DFT results

At the r²SCAN level, K3NpF6 (space group No. 14) shows a computed min. direct gap of 1.27 eV and a computed Eg (with SOC) of 0.94 eV.

According to r²SCAN, BaPd2In2Ga (space group No. 123) has a zz component of the Ga electric-field-gradient tensor in its principal axis system of 14.5 ×10²¹ V/m², an electric field gradient asymmetry η at the gallium nucleus of 0.00, a Ga NQCC (absolute value) of 59.9 MHz and a highest ν_NQR(Ga) of 29.9 MHz.

At the r²SCAN level, the 193Ir Mössbauer spectrum of Ca7IrN6 (space group Ibam) shows an isomeric shift of iridium referred to Ir metal of 1.21 mm/s.

According to r²SCAN, NiTi3S6 (space group No. 163) has an intraband plasma frequency of 1.98 eV, an RMS Fermi velocity of 2.49 ×10⁵ m/s, an electrical resistivity times electron MFP of 33.3 ×10⁻¹⁶ Ω m², a minimum plasma frequency of 1.77 eV, a ħω_p (max) of 2.07 eV and a ρλ along the most favorable axis of 31.3 ×10⁻¹⁶ Ω m².

At the r²SCAN level, TiFe6Al5 (space group No. 12) shows a maximum integrated spin magnetization within an atomic sphere of 2.03 Bohr magnetons and an energy difference E_non-AM − EAM between the most stable non-altermagnetic and altermagnetic orders of -26 meV per magnetic atom.

At the r2SCAN+rVV10 shifted to the HSE06 gap level, Cs2Rb2OI2 (space group I4/mmm) shows a refractive index n (λ → ∞) of 1.73, an ε∞ of 2.98, an optical constant n at 589 nm of 1.77, a static electronic birefringence of 0.072, an optical anisotropy Δn (589 nm) of 0.098 and a lowest photon energy with direct absorption coefficient α_dir ≥ 1 μm⁻¹ of 3.12 eV.

At the r²SCAN level, La3Ti2N6 (space group No. 139) shows a visible transmittance T_vis at a film thickness of 10 nm of 54 %, a hyperbolic bandwidth of 0.16 eV and an average interband dielectric loss factor ε″ over the 800–2500 nm band of 1.9.

At the r²SCAN level, Li2AgIrCl8 (space group P-1) shows a net magnetic moment μ of 0.04 μ_B/atom.

According to r²SCAN, Y4CoBi (space group C2/c) has a net magnetic moment μ of 0.00 μ_B/atom.

At the HSE level, Cu2CdSiTe2S2 (space group No. 42) shows a computed min. direct gap of 1.25 eV, a computed Eg (with SOC) of 1.13 eV and a computed minimum direct band gap with spin-orbit coupling of 1.19 eV.

According to r2SCAN+rVV10, Cs2Au3Sb4 (space group No. 69) has a zz component of the Cs electric-field-gradient tensor in its principal axis system of -5.93 ×10²¹ V/m², an electric field gradient asymmetry η at the cesium nucleus of 0.75, a Cs NQCC (absolute value) of 0.492 MHz, a highest ν_NQR(Cs) of 0.099 MHz, a zz component of the Sb electric-field-gradient tensor in its principal axis system of 14.3 ×10²¹ V/m² and an electric field gradient asymmetry η at the antimony nucleus of 0.33.

At the r²SCAN level, CaLaNi2In4 (space group Amm2) shows a number of 5d electrons per lanthanum atom in filled states of 2.3, a band center ε_5d − EF of occupied La states of -2.35 eV, a number of 4f electrons per lanthanum atom in filled states of 0.2, a band center ε_4f − EF of occupied La states of -1.50 eV, a number of 3d electrons per nickel atom in filled states of 8.9 and a band center ε_3d − EF of occupied Ni states of -1.66 eV.

At the r²SCAN level, ScTiNi4 (space group No. 216) shows an interband part of Im ε(ω) at a photon energy of 3 eV of 13 and an interband part of Im ε(ω) at a photon energy of 5 eV of 7.1.

At the r²SCAN level, GdSb2O4I (space group No. 123) shows a net magnetic moment μ of 0.00 μ_B/atom.

At the r²SCAN level, Sr2WO5 (space group No. 63) shows an electron effective mass mn* (density of states) of 3.2 m0, a conduction band effective density of states Nc at 300 K of 1.4e+20 cm^-3, an energy offset of the second conduction band from the first of 0.00 eV, a hole effective mass of 7.5 m0, a m*_DOS,h of 13 m0 and a VB effective density of states at 300 K of 1.1e+21 cm^-3.

According to r²SCAN, Eu3Os2O10 (space group C2/m) has a number of 5d electrons per europium atom in filled states of 1.0, a band center ε_5d − EF of occupied Eu states of -4.26 eV, a number of 4f electrons per europium atom in filled states of 6.4, a band center ε_4f − EF of occupied Eu states of -1.00 eV, a number of 5d electrons per osmium atom in filled states of 5.1 and a band center ε_5d − EF of occupied Os states of -5.95 eV.

At the r²SCAN level, cubic Pb2MgWO6 shows a zz component of the Pb electric-field-gradient tensor in its principal axis system of 0.00 ×10²¹ V/m², a zz component of the Mg electric-field-gradient tensor in its principal axis system of 0.00 ×10²¹ V/m², a zz component of the W electric-field-gradient tensor in its principal axis system of 0.00 ×10²¹ V/m², a zz component of the O electric-field-gradient tensor in its principal axis system of -0.50 ×10²¹ V/m², an electric field gradient asymmetry η at the oxygen nucleus of 0.00 and an O NQCC (absolute value) of 0.311 MHz.

According to r²SCAN, LaScF6 (space group No. 225) has a volume per atom of 20.6 Å³ per atom.

According to r²SCAN, ErNiGe (space group No. 62) has a volume per atom of 17.1 Å³ per atom.

At the r²SCAN level, RbAg2HfF8 (space group No. 12) shows a mean Bader charge on rubidium atoms of 0.93 e, a mean Bader charge on silver atoms of 1.05 e, a mean Bader charge on hafnium atoms of 2.91 e and a mean Bader charge on fluorine atoms of -0.74 e.

At the r²SCAN level, Ag8Au3 (space group No. 12) shows an Ag–Au nearest-neighbor distance of 2.89 Å and a closest Ag–Ag contact distance of 2.90 Å.

At the HSE level, AgSbP2S6 (space group No. 2) shows a computed bandgap energy of 1.95 eV.

At the r²SCAN level, PdPt3Al4 (space group No. 146) shows a mean Bader charge on palladium atoms of -1.46 e, a mean Bader charge on platinum atoms of -2.32 e and a mean Bader charge on aluminum atoms of 2.11 e.

According to r2SCAN+rVV10, C16H17NO3S (space group No. 2) has a H–N nearest-neighbor distance of 1.02 Å, a C–H nearest-neighbor distance of 1.08 Å, a C–O nearest-neighbor distance of 1.22 Å, a C–N nearest-neighbor distance of 1.35 Å, a closest C–C contact distance of 1.38 Å and a C–S nearest-neighbor distance of 1.79 Å.